Computed values

With r2SCAN, we obtain for As substituting for Ga in BiGaO3 [Pcca] (12.5% As) an a of 5.425 angstrom, a b-axis length of 5.304 angstrom, a lattice parameter c of 9.701 angstrom, an avg. dopant–NN distance (4 neighbors) of 1.944 angstrom and a per-atom volume change ΔV/V_0 of -0.197 %.

With PBEsol, we obtain for tin incorporated on the tungsten sublattice in Al5W [P6322] (1 out of 8) an electronic density of states near the Fermi level (within about 0.4 eV) of 0.312 states/eV per atom.

With TM, we obtain for In4Rh6NbTi [I4/mmm] an electronic density of states near the Fermi level (within about 0.4 eV) of 0.751 states/eV per atom and an alloy formation enthalpy from the P4/mmm parent compounds TiRh3In2 and NbRh3In2 of 24.75 meV per atom.

With r2SCAN, we obtain for CrMg2SrN4 [Pmn21] an average volume per atom of 13.6 Å3/atom.